Q: What does r2SCAN-D4/SMD//B3LYP-D4 give for the formation of SiF2(OH)(OP(O)(OH)2) and CH4 from SiF2(OH)(CH3) and H3PO4 in water (in pure water, 1 M undissociated molecules, continuum solvation only) (remark: checked against only a few measurements)?
A: The free-energy change ΔG from reactants to products at 25 °C is -71.0 kJ mol⁻¹.

Task: estimate the PBEsol ΔSCF on r2SCAN+rVV10 geometries result for an O atom (bonded to C and Si, and to Cu of the surface; one of 2 alike) of intact adsorbed Si(OMe)4 on bare Cu(111) (coverage 1.14 per nm²) (remark: not checked against measurements).
Answer: core-level O 1s binding-energy shift (relative to O bonded to C and Si in gaseous Si(OMe)4, after adding the adsorbate-free surface's work function) -0.26 eV

Q: What does r2SCAN+rVV10 give for the etch step (*O)SiF3 + CH3F(g) → *OCH3 + SiF4(g) (CH3F breaking the last Si-O back bond; once the site has reacted with 1 HF) on α-quartz SiO2(0001) surface with 9.7 F atoms/nm² (computational cell spanning 1.44 nm² in the surface plane) (remark: one edge is a state of the slab's back)?
A: The calculated electronic band gap of the thin slab prior to the step, with surface states included is 6.56 eV.

Q: What does PBEsol at r2SCAN's lattice give for lithium on the aluminum site next to hydrogen at an interstitial site in wurtzite AlN (charge -1, C3v symmetry, local vibrational mode: the 2nd highest of 2, mostly of atoms other than the defect's H and Li, in a phonon gap) (remark: its lab check passed, but had no case like this)?
A: The harmonic frequency ω is 589 1/cm.